{"compound": "hydroxylated α-Al₂O₃(0001) surface with 15.3 bridging OH groups per nm²", "system": "adsorbed product of the step O-H* + SbCl3 → O-SbCl2* + HCl, surface coverage 0.73 nm⁻²", "method": "r²SCAN on r²SCAN+rVV10 geometries", "remark": "the product may have lower forms", "ΔE_vac (adsorbate-covered minus adsorbate-free surface) [eV]": 1.11}
{"compound": "aminated (001)-oriented monoclinic HfO₂ with surface densities of 3.8 nm⁻² for bridging NH₂ and 3.8 nm⁻² for bridging OH", "system": "reacted F2 (split into F (on N) and F (on Hf)), surface coverage 0.95 nm⁻²", "method": "r²SCAN on r²SCAN+rVV10 geometries", "remark": "the surface is metastable, as it has a lower form; other products may be lower", "ΔE_vac (adsorbate-covered minus adsorbate-free surface) [eV]": -0.08}